First-principles data

rVV10 gives a two-dimensional structure of HfS<sub>2</sub> (space group R-3m) (2L) an energy of cleavage of 0.36 J m⁻². r2SCAN+D3(BJ) predicts that a sheet of ThOPo (space group P4/nmm) (2 layers) has an energy of cleavage of 0.41 J m⁻². rVV10 predicts that a sheet of MoReS3Te (space group Pm) (2 layers) has an energy of cleavage of 0.53 J m⁻². PET-OMat-S+D3(BJ) (machine-learned potential) predicts that a sheet of Sb6SeTe8 (space group C2/m) (1 layer) has an energy of cleavage of 0.39 J m⁻². rVV10 gives a sheet of Hf2TiS2Se4 (space group C2/m) (2 layers) an energy of cleavage of 0.41 J m⁻². HSE06+D3 gives a two-dimensional structure of BiS<sub>3</sub>Sb<sub>3</sub>Te<sub>3</sub> (space group Pm) (2L) an energy of cleavage of 0.22 J m⁻². rVV10 gives a two-dimensional structure of MnS<sub>6</sub>Te<sub>2</sub> (space group C2/m) (1-layer-thick film) an energy of cleavage of 0.36 J m⁻². HSE06+D3 gives a sheet of ZnTe (space group R-3m) (2 layers) an energy of cleavage of 0.22 J m⁻². rVV10 predicts that a two-dimensional structure of N<sub>2</sub>O<sub>6</sub>Pd (space group P2<sub>1</sub>/c) (2L) has an energy of cleavage of 0.38 J m⁻². HSE06+D3 gives a sheet of TeP2O6F2 (space group P-3) (1 layer) an energy of cleavage of 0.16 J m⁻². r2SCAN+rVV10 predicts that a sheet of RhNi3Se8 (space group P-3m1) (1 layer) has an energy of cleavage of 0.61 J m⁻². rVV10 gives a two-dimensional structure of HfS<sub>4</sub>Se<sub>2</sub>Sn<sub>2</sub> (space group C2/m) (1-layer-thick film) an energy of cleavage of 0.35 J m⁻². HSE06+D3 gives a two-dimensional structure of AsITe (space group P2<sub>1</sub>/m) (2L) an energy of cleavage of 0.19 J m⁻². rVV10 predicts that a two-dimensional structure of O<sub>4</sub>ScTa (space group P2/m) (2L) has an energy of cleavage of 0.35 J m⁻². rVV10 predicts that a sheet of ZrTi3Te8 (space group R-3m) (2 layers) has an energy of cleavage of 0.42 J m⁻². rVV10 gives a two-dimensional structure of HfS<sub>3</sub>SeZr (space group C2/m) (5L) an energy of cleavage of 0.39 J m⁻².